DFT results

When LiMgOs2O6 [R32] is calculated with PBEsol (remark: doubtful: it includes the strain energy of another functional's geometry), the mixing energy relative to LiOsO₃ and MgOsO₃ in the R3̄c structure is -6.290 meV per atom.